First-principles data

We ran HISS on Fe3Cr3GeAs2 (space group P-62m, no. 189) and found that its theoretical VBM–CBM gap is 0.00 eV.

When L12 PdCo3 is calculated with DFT-PBEsol (remark: without LO-TO splitting), the maximum zone-center phonon frequency (no LO-TO splitting) is 241 cm⁻¹.

When AuCu3-type Tl3Y(1 1 1) surface (slab thickness = 8.1 Å) is calculated with sX-LDA (remark: doubtful), the density of electronic states g(E) within roughly 0.2 eV on either side of the Fermi level is 0.624 states/eV per atom.

We ran DFT-PBEsol on AlCr4Te8 (space group F-43m, no. 216) and found that its density of electronic states g(E) within roughly 0.4 eV on either side of the Fermi level is 0.334 states/eV per atom, its degree of spin polarisation around EF is 65.16 %, its G_VRH is 11.04 GPa, its polycrystalline Young's modulus (Hill) is 30.33 GPa, its elastic stiffness coefficient c11 is 57.27 GPa and its elastic stiffness coefficient c12 is 31.57 GPa.

We ran SOGGA11 on a vanadium atom occupying a Ti lattice site in NiAs-type titanium(II) selenide (space group P63/mmc, no. 194) (1-in-18 replacement) and found that its substitution energy E_sub is 1.11 eV.

We ran hybrid DFT (HSE06) on an I atom occupying a Cl lattice site (I_Cl) in YK3Cl6 (space group R-3, no. 148) (1-in-18 replacement) and found that its theoretical largest eigenvalue gap in the neighborhood of the Fermi level is 5.622 eV and its theoretical electronic gap between occupied and empty levels is 5.622 eV.

When FeScC2 (space group P4/nmm, no. 129) is calculated with DFT (r2SCAN), the density of electronic states g(E) within roughly 0.4 eV on either side of the Fermi level is 0.369 states/eV per atom, the degree of spin polarisation around EF is -33.94 % and the maximum local spin moment is 1.360 μB.

When a neutral P monovacancy (V_P) (site 3 of 4) in ordered AlP0.75As0.25 (space group Amm2, no. 38) (32-site supercell) is calculated with PBEsol+D3 (remark: doubtful: the k-mesh, or the interpolation on it, may be too coarse), the total spin magnetic moment of the cell is 1 μB and the maximum local spin moment is 0.199 μB.